[transition-state theory on rev-vdW-DF2//r2SCAN+rVV10] bare Ru(0001), tricarbonyl(trimethylenemethane)ruthenium adsorbed on a full inhibitor layer of butanal (bound by butanal → C4H7O* + ½ H2; 3.8 per nm²), less one molecule per cell,, 1.57 nm² cell, gas at 10 Pa (remark: not checked against measurements; with estimated vibrations): log10 of the equilibrium fractional coverage by the intact molecule, ignoring reactions (250 °C) = -11.1
[PBEsol on rescaled r2SCAN geometries] cubic Cu (No. 225), pair of substitutional zirconium (replacing copper) and interstitial carbon atoms, 108-site cell, d_pair = 2.42 Å, 3 host neighbors in common, CN(C–Cu) = 6 (remark: not checked against measurements): binding energy (positive if they attract) = 0.444 eV
[r2SCAN+rVV10] ferroelectric o-phase (Pca21) Hf0.5Zr0.5O2 (001) layer between two grounded Nb-terminated NbN (111) contacts, 8 cation planes thick, ordered alloy, rock-salt NbN strained to fit the film, abrupt single-domain model, polarization counted from cubic fluorite, planes counted from the interface that the polarization points away from (remark: not checked against measurements; an electrode reconstructed): mean cation Bader charge in cation plane 1 = 2.28 e, mean cation Bader charge in cation plane 2 = 2.66 e, mean cation Bader charge in cation plane 3 = 2.67 e, mean cation Bader charge in cation plane 4 = 2.67 e, mean cation Bader charge in cation plane 5 = 2.67 e, mean cation Bader charge in cation plane 6 = 2.66 e
[HSE06] GaN, iron–hydrogen complex (Fe_Ga–H_i), charge +1, spin 5/2, about C3v symmetry, nucleus: Ga with 4 N at 1.93 to 2.08 Å, 4.29 Å from the atom with the most spin (remark: the isotropic part lacks core polarization): isotropic ⁶⁹Ga hyperfine coupling a = 11.8 MHz, axial ⁶⁹Ga hyperfine coupling b (A∥ = a + 2b) = 2.10 MHz
[r²SCAN] low-density amorphous InGaZnO4 (5.53 g/cm³), Ga atom (bonded to 4 O; 3.53 Å from the defect) at an O vacancy holding one H (charge -1; as H on metal; the missing O was bonded to 1 In and 2 Ga; nearest metals Ga at 1.6 Å, In at 2.3 Å, Ga at 2.6 Å, Zn at 3.5 Å and Ga at 3.5 Å) (remark: not checked against measurements; a learned potential made the glass; metals trap two of the electrons, and in HSE06 such forms are almost never as stable as charge +1; includes a lasting rearrangement of the glass; without the cell's charged background, about 0.2 eV higher per unit of positive charge; with the core hole its sign may differ): initial-state Ga 1s binding-energy shift (relative to its element's mean in the defect-free film) = -0.27 eV, initial-state Ga 1s binding-energy shift (relative to the same atom without the defect) = 0.03 eV
[HSE06] wurtzite AlN with 16.7% In and 16.7% Y on the cation sublattice, cell and ions relaxed to zero stress, one Al32In8Y8N48 SQS cell, single ferroelectric domain (remark: not checked against measurements): piezoelectric constant e33 = 1.66 C/m², piezoelectric constant e31 = -0.65 C/m², piezoelectric constant e15 = -0.40 C/m², piezoelectric constant e31,f of a clamped film = -1.34 C/m²
[ωB97M-V//ωB97X-D3(BJ)] gas-phase reaction Ru(chd)(CO)2 + Si(OH)(CH3)(OSiH3)2 → RuH(OSi(CH3)(OSiH3)2)(chd)(CO)2, second reactant: a molecular model of a silanol beside a methyl; surface modeled: a low-k organosilicate; chd: 1,3-cyclohexadiene (remark: not checked against measurements; part of the path wasn't followed, so the barrier may be higher): activation enthalpy at 298 K (from separated reactants, singlet path) = 57.0 kJ/mol
[HSE06 on r2SCAN geometries] amorphous In-Ga-Zn-O (In:Ga:Zn = 4:2:3), In atom (neighbours O at 2.05, 2.05, 2.06 and 2.16 Å; nearest metal Zn at 3.24 Å; 3.5 Å from the defect) at an O vacancy (charge +2; the missing O was bonded to 2 In, 1 Ga and 1 Zn; nearest metals Zn at 2.0 Å, In at 2.2 Å, Ga at 2.3 Å, In at 2.6 Å and Zn at 3.1 Å) (remark: such values missed their lab check, which had only other elements; a learned potential made the glass; the sign means little, as η is near 1): quadrupole coupling C_Q of ¹¹⁵In = -211 MHz, field-gradient asymmetry η = 0.92
[optB86b-vdW on r2SCAN geometries] WSi2 (I4/mmm), interstitial Mo (remark: not checked against measurements; may not be converged with the cell's size): solution energy (against bulk Mo) = 7.70 eV
[r²SCAN] α-Al2O3, zirconium substitutional on aluminum, defect charge of +1: distance from Zr to O (the 3 nearest O) = 1.98 Å, stretching force constant between Zr and O (the 3 nearest O) = 16.5 eV/Å², distance from Zr to O (the 4th to 6th nearest O) = 2.15 Å, stretching force constant between Zr and O (the 4th to 6th nearest O) = 5.1 eV/Å²
[HSE06-D3//r2SCAN+rVV10] HfCl4 on the 2×1 reconstructed Si(100) surface terminated by one F per dimer atom, coverage 0.85 per nm², reacted: split into HfFCl3 (with F from the surface, on F) and Cl (on Si), 1 Hf-Cl bond opened (remark: not checked against measurements; other products may be lower): reactive adsorption energy from the gas (negative if exothermic) = -0.87 eV
[PBE0-D3(BJ)//ωB97X-D3(BJ)] SnCl⁻ + F dissociation channel of electron attachment to an isolated SnFCl molecule (remark: not checked against measurements): thermochemical threshold energy at 0 K = 3.58 eV
[optB88-vdW//rev-vdW-DF2] layer of C adatoms on the Si-terminated (10-12) surface of TaSi2, slab area 1.53 × 10⁻¹⁴ cm² per cell (remark: not checked against measurements; the surface itself rearranges): mean formation energy per adsorbate (0.7 per nm², against CH4(g) and H2(g)) = 1.81 eV, mean formation energy per adsorbate (2.0 per nm², against CH4(g) and H2(g)) = 1.77 eV, mean formation energy per adsorbate (3.9 per nm², against CH4(g) and H2(g)) = 1.80 eV, mean formation energy per adsorbate (5.9 per nm², against CH4(g) and H2(g)) = 1.87 eV, mean formation energy per adsorbate (10.5 per nm², against CH4(g) and H2(g)) = 2.05 eV
[r2SCAN+rVV10] wurtzite GaN with 25% Mg and 12.5% Nb on the cation sublattice, cell and ions relaxed to zero stress, one Ga30Mg12Nb6N48 SQS cell, single ferroelectric domain (remark: not checked against measurements): elastic constant C11 = 283 GPa, elastic constant C12 = 124 GPa, elastic constant C13 = 102 GPa, elastic constant C33 = 260 GPa, elastic constant C44 = 75 GPa
[HSE06 (relaxed in HSE06)] interstitial F in amorphous In-Ga-Zn oxide (In:Ga:Zn = 2:1:3), at a site where it rests at charge -1 as a fluoride ion, with F bonded to Ga at 2.00 Å, Zn at 2.05 Å, In at 2.37 Å, Fermi level at the conduction band minimum, against ½F2 (remark: a learned potential made the glass; not checked against measurements; one site in one model): formation energy (charge -1) = -2.83 eV
[r2SCAN+rVV10] polar orthorhombic ZrO2 (space group Pca2_1) with 12.5% of the cations replaced by Sc and 12.5% by Nb, fully relaxed, single Zr24Sc4Nb4O64 SQS (remark: not checked against measurements): Hill bulk modulus = 195 GPa, Hill shear modulus = 105 GPa
[r2SCAN+rVV10//rev-vdW-DF2] hexagonal Hf5Al3 (No. 193) (remark: has imaginary modes): energy of formation = -0.34 eV/atom
[HSE06] monoclinic Ga2O3, carbon substitutional on oxygen, oxygen site having 3 gallium neighbours, mean distance 1.91 Å, excess of spin-up over spin-down worth 0 μB at charge +2 and 1 μB at charge +1, charge +1 relaxed to a metastable form (remark: one charge is never the lowest (negative U); the host also self-traps holes; such barriers missed their lab check, and real ones can be far lower): classical capture barrier from the configuration-coordinate curves (hole capture at charge +1) = 0.38 eV, Marcus capture barrier (hole capture at charge +1) = 0.40 eV
[r2SCAN+rVV10] wurtzite Al0.67Sc0.33N with 4.17% Mg and 4.17% Ti on the cation sublattice, cell and ions relaxed to zero stress, one Al28Sc16Ti2Mg2N48 SQS cell, single ferroelectric domain (remark: not checked against measurements): elastic constant C11 = 301 GPa, elastic constant C12 = 151 GPa, elastic constant C13 = 135 GPa, elastic constant C33 = 187 GPa, elastic constant C44 = 101 GPa
[rev-vdW-DF2] CH2CCCCH2 adsorbed on the ScSi (010) face terminated by scandium and silicon (c axis shortest, b axis longest): shortest bond from adsorbate C to surface Sc = 2.29 Å, shortest bond from adsorbate C to surface Si = 1.92 Å, longest C-H bond length within the adsorbate = 1.10 Å, longest C-C bond length within the adsorbate = 1.44 Å
[ωB97M-V without VV10//ωB97X-D3(BJ)] gaseous AsH2(vinyl), name: vinylarsine: dipole moment = 0.72 D
[CCSD(T)//ωB97X-D3(BJ)] gaseous CF3OO, name: trifluoromethylperoxyl radical: adiabatic electron affinity = 2.48 eV
[scalar-relativistic LDA] an isolated pair of neutral O and Ca atoms, lowest electronic state found, relative to the separate atoms (remark: not checked against measurements): interaction energy (0.35 Å apart) = 1023.0 eV, interaction energy (0.4 Å apart) = 744.8 eV, interaction energy (0.45 Å apart) = 558.9 eV, interaction energy (0.5 Å apart) = 422.0 eV, interaction energy (0.6 Å apart) = 233.5 eV, interaction energy (0.7 Å apart) = 127.0 eV
[r2SCAN+rVV10] unsupported (110) nanosheet comprising 8 cationic layers of orthorhombic Pca21-ZrO2, top and bottom surfaces each losing 2 O per 37 Å² cell and gaining 2 F per O lost, polar direction c (remark: not checked against measurements; the k-mesh can miss a band edge): ionisation energy (mean of both faces) = 9.56 eV, electron affinity (mean of both faces) = 4.99 eV, calculated band gap (counting any surface states) = 4.57 eV
[ωB97X-D3(BJ)] gaseous InOCl⁻, doublet, anion of: chlorooxoindium: Hirshfeld charge on the In atom = 0.11 e, Hirshfeld charge on the O atom = -0.61 e, Hirshfeld charge on the Cl atom = -0.49 e, Hirshfeld spin population on the In atom = 0.38, Hirshfeld spin population on the O atom = 0.55, Hirshfeld spin population on the Cl atom = 0.07
[rev-vdW-DF2//r2SCAN+rVV10] initially bare MgO(100), after adsorbing 2.8 HCl per nm², removal of one surface atom as H2O(g), 1.41 nm² cell (remark: not checked against measurements; a rebuilt layer, which a real surface needn't reach; an upper bound): removal energy (at the easiest site found, with any ligands taken from the surface) = 1.65 eV
[transition-state theory on r2SCAN+rVV10] amorphous SiO2 with 4.1 OH per nm², reaction O-H* + InMe3 → O-InMe2* + CH4 (InMe3 = trimethylindium) at a full inhibitor layer of (dimethylamino)trimethylsilane (bound by SiMe3(NMe2) + H* → SiC3H9* + C2H7N; 2.8 per nm²), 1.45 nm² cell, gas at 10 Pa (remark: not checked against measurements; one patch of a glass that a learned potential made; the slab has a lower form; with estimated vibrations): Arrhenius activation energy of the reaction from the adsorbed state (250 °C) = 1.09 eV, log10 of the prefactor of the reaction from the adsorbed state in s⁻¹ (250 °C) = 9.5, log10 of the rate constant of the reaction from the adsorbed state in s⁻¹ (250 °C) = -1.1, log10 of the reverse rate constant in s⁻¹ (250 °C) = -4.1, log10 of the reaction probability per collision (250 °C) = -12.6
[a collision-limit estimate on ωB97M-V//PBE0-D3(BJ) with Lindemann falloff] gas-phase reaction CH3C(O)NCH2 → CH2NCO + CH3 (remark: not checked against measurements): log10 of an upper bound on the rate constant in s⁻¹ (300 °C, in 100 Pa of N2) = -8.4
[B2GP-PLYP-D3(BJ)//ωB97X-D3(BJ)] SiCl2⁻ formation from gaseous SiCl2(OH2) by electron-induced dipolar dissociation with loss of H2O⁺ (remark: not checked against measurements): thermochemical threshold energy at 0 K = 11.73 eV
[r2SCAN-D4//ωB97X-D3(BJ)] reactant complex of the gas-phase oxidative addition Ir(MeCp) + CH3OH → IrH(CH3O)(MeCp), in the S = 1 spin state (remark: not checked against measurements; strong spin-orbit coupling is left out): enthalpy at 298 K relative to the separated reactants = -103.4 kJ/mol
[CCSD(T)//ωB97X-D3(BJ)] gas-phase dissociative ionization e⁻ + GaMe(NMe3) → GaMe⁺ + NMe3 + 2 e⁻ (remark: not checked against measurements): thermochemical threshold energy at 0 K = 8.38 eV
[PBE0-D3(BJ)] the gas-phase reaction TaF4I → TaF3I + F: Ta-F distance to the leaving ligand in the reactant = 1.871 Å, total Wiberg-Mayer bond order to the leaving ligand = 0.81, relaxed force constant of the bond that breaks = 446 N/m, Bader charge on the leaving ligand in the reactant = -0.67 e, electronic dissociation energy to unrelaxed fragments = 625 kJ/mol